DFT results

r2SCAN+rVV10 gives one NO molecule in TiSi<sub>2</sub>O<sub>6</sub> in the amorphous state (at one cell's bottleneck, in a ring of 7 Si and 7 O atoms, centred 1.76 Å from the nearest atom of the undisturbed glass, closest contact N to O 2.48 Å, at the transition state) (remark: a learned potential made the glass; the search can miss sites where the gas takes an electron or reacts) a harmonic wavenumber of the guest with the glass held still (highest mode) of 1930 cm-1, a harmonic wavenumber of the guest with the glass held still (2nd highest mode) of 260 cm-1, a harmonic wavenumber of the guest with the glass held still (3rd highest mode) of 240 cm-1, a harmonic wavenumber of the guest with the glass held still (4th highest mode) of 220 cm-1 and a harmonic wavenumber of the guest with the glass held still (5th highest mode) of 190 cm-1.

r2SCAN+rVV10 predicts that one NH3 molecule in SiO<sub>2</sub> in the amorphous state (at one cell's bottleneck, in a ring of 11 Si and 11 O atoms, centred 2.2 Å from the nearest atom of the undisturbed glass, closest contact H to O 2.10 Å, at the transition state) (remark: a learned potential made the glass; a lower path may be missing) has a harmonic wavenumber of the guest with the glass held still (7th highest mode) of 460 cm-1, a harmonic wavenumber of the guest with the glass held still (8th highest mode) of 330 cm-1, a harmonic wavenumber of the guest with the glass held still (9th highest mode) of 280 cm-1, a harmonic wavenumber of the guest with the glass held still (10th highest mode) of 240 cm-1 and a harmonic wavenumber of the guest with the glass held still (11th highest mode) of 170 cm-1.

r2SCAN+rVV10 gives one Ar atom in amorphous HfAl2O5 (at one cell's lowest site, centred 0.64 Å from the nearest atom of the undisturbed glass, closest contact Ar to Al 2.63 Å, at rest) (remark: a learned potential made the glass; bonds of the glass change) a harmonic wavenumber of the guest with the glass held still (highest mode) of 260 cm-1, a harmonic wavenumber of the guest with the glass held still (2nd highest mode) of 160 cm-1 and a harmonic wavenumber of the guest with the glass held still (3rd highest mode) of 120 cm-1.

r2SCAN+rVV10 predicts that one N2 molecule in amorphous Na2Si2O5 (at one cell's bottleneck, centred 0.74 Å from the nearest atom of the undisturbed glass, closest contact N to Na 2.34 Å, at the transition state) (remark: a learned potential made the glass; bonds of the glass change; what the saddle joins is unconfirmed; the barrier is only a lower bound for its path; one of the path's saddles is unconfirmed, so the barrier may be too low; a lower path may be missing) has a harmonic wavenumber of the guest with the glass held still (highest mode) of 2460 cm-1, a harmonic wavenumber of the guest with the glass held still (2nd highest mode) of 260 cm-1, a harmonic wavenumber of the guest with the glass held still (3rd highest mode) of 230 cm-1, a harmonic wavenumber of the guest with the glass held still (4th highest mode) of 210 cm-1 and a harmonic wavenumber of the guest with the glass held still (5th highest mode) of 170 cm-1.